Calculated properties

Compound, Space group, Case, Theory, Remark, Result, experimental value
MnRu₄CuGa₂, P4/mmm, -, PET-OMat-S (machine-learned potential), without LO-TO splitting, top zone-centre optical mode 262 cm-1, -
Hf₃TiBi₂As₂, P3m1, -, DFT-PBEsol, -, mean density of states in a window of roughly ±0.4 eV centred on EF 0.353 states/eV per atom, -
Y₄P₃, R3̄m, under an applied pressure of 4 GPa, DFT-r2SCAN, -, a 3.937 Å; c-axis length 37.32 Å; density ρ 4.459 g cm⁻³; average distance from each atom to its closest neighbor 2.730 Å; mean distance between the phosphorus site and the 6 closest atoms 2.765 Å, -
fct CoPt, -, -, MACE-MPA-0 (machine-learned potential), without LO-TO splitting, top zone-centre optical mode 190 cm-1, -
Cs₃TeO₃F₃, R3, -, DFT-PBEsol, -, G_Hill 10.96 GPa; Young's modulus (Voigt–Reuss–Hill average) 29.48 GPa; single-crystal elastic constant C11 46.70 GPa; single-crystal elastic constant C12 27.02 GPa; single-crystal elastic constant C13 26.02 GPa, -
Sc₅Co₄Sb, P4/mmm, (110)-layered antiferromagnetic order, MS-PBEl, doubtful: it includes the strain energy of another functional's geometry, energy relative to the ferromagnetically initialized state 69.43 meV per Co atom, -
Al₂Ga₃N₃As₂, C2, "+3% (001) biaxial strain, out-of-plane dimension fixed", DFT-PBEsol, -, total energy per atom referenced to zero strain 22.74 meV/atom; average of the two in-plane principal stresses (tension taken as positive) 7.850 GPa, -
Gd₂NiZn₃, Pmm2, -, MACE-MPA-0 (machine-learned potential), -, lowest optical-branch frequency at the BZ center (negative for an imaginary mode) 47.86 cm-1, -
Pb5Sn2Se2Te5, R3m, -, DFT-HSE06, -, calculated smallest valence-to-conduction band gap at the same k-point 0.774 eV, -
Ba₆SiGeO₂, I4̄2m, -3% [110] uniaxial strain, DFT-PBEsol, -, total energy per atom referenced to zero strain 5.275 meV/atom; uniaxial stress σ (positive in tension) -1.885 GPa, -
Pb₄S₂SeTe, R3m, "10% unlike-species pairs, R3m ordering", SevenNet-0 (machine-learned potential), -, bulk modulus K 44 GPa, -
Cd₂ZnSSe₂, Cmc2₁, -, DFT-PBEsol, -, formation energy per atom -0.62 eV/atom, -
Ta3V3N10, Amm2, -0.5% biaxial strain in the (001) plane, DFT-r2SCAN, -, mh* (harmonic average over directions) 0.433 m_0; total energy per atom referenced to zero strain 0.779 meV/atom; average of the two in-plane principal stresses (tension taken as positive) -1.839 GPa, -
Zr₄Te₅S, C2/m, (010) in-plane biaxial strain of -1.5%, DFT-PBEsol, -, V/N 24.7 Å^3/atom, -
Ba₂Y₂O₅, C2/m, cell parameters taken from Ba₂Sc₂O₅, DFT-r2SCAN, -, median energy of optical excitations 9.302 eV, -
Ti2ReSSe5, Cm, -, rev-vdW-DF2, -, V/N 20.3 Å^3/atom, -
Pb₂Zn₂SeTe₃, P4̄m2, -, PET-OMAD-S (machine-learned potential), -, formation energy per atom -0.25 eV/atom, -
C₆H₃Cl₃, C2/c, under an applied pressure of 3 GPa, r2SCAN+D3(BJ), -, mh* (harmonic average over directions) 1.431 m_0, -
cobalt digermanide, P4₂/mnm, (001) in-plane biaxial strain of +1%, DFT-r2SCAN, -, calculated energy gap 0.00 eV, "unstrained CoGe2 (phase not stated): band gap 0 eV (metallic, no gap)"
Be₃Hg₃SeTe₅, P3m1, -, DFT-PBEsol, -, formation energy per atom -0.19 eV/atom, -
wurtzite manganese monotelluride, P6₃mc, (101̄0) in-plane biaxial strain of +2%, LAK, not the ground state, net magnetic moment μ 2.50 Bohr magnetons per atom, -
La₃CeCu₂O₈, Amm2, under an applied pressure of 4 GPa, DFT-PBEsol, -, calculated energy gap 0.00 eV, -
CdZn₂Se₃, P3m1, -, DFT-HSE06, -, calculated energy gap 1.72 eV, -
ZrSeTe, P3m1, (0001) in-plane biaxial strain of +2.4%, DFT-HSE06, -, mean density of states in a window of roughly ±0.2 eV centred on EF 0.105 states/eV per atom, -
TiPtTe₄, P2/m, under an applied pressure of 4 GPa, r2SCAN+D3(BJ), -, mean density of states in a window of roughly ±0.2 eV centred on EF 0.523 states/eV per atom, -
Ca2ZrO2Se2, I4/mmm, -, DFT-PBEsol, -, lowest optical-branch frequency at the BZ center (negative for an imaginary mode) -87.34 cm-1; average high-frequency dielectric constant 6.737; directionally averaged long-wavelength refractive index 2.595, -
K₂YBiS₄, P2/m, -, AM05, -, Debye temperature from elastic constants 284.9 K, -
TlVF₈, Amm2, +2% [001] uniaxial strain, DFT-HSE06, -, a 7.022 Å; cell length b 6.162 Å; c-axis length 6.337 Å; density ρ 4.934 g cm⁻³; average distance from each atom to its closest neighbor 1.901 Å; minimum first-shell distance around V 1.702 Å, -
Sc3Pt2Ga, Immm, -, SevenNet-0 (machine-learned potential), without LO-TO splitting, top zone-centre optical mode 238 cm-1, -
ZrTaSiSn, P3m1, -, PET-MAD-S 1.6 (machine-learned potential), -, bulk modulus K 121 GPa, -
InAuSb, F4̄3m, cell parameters taken from InNiSb, DFT-r2SCAN, -, mean density of states in a window of roughly ±0.2 eV centred on EF 0.494 states/eV per atom; Fermi-surface average of vF 8.167 10⁵ m/s, -
V6GeSi, Pm-3, at 6 GPa, optB88-vdW, -, calculated energy gap 0.00 eV, -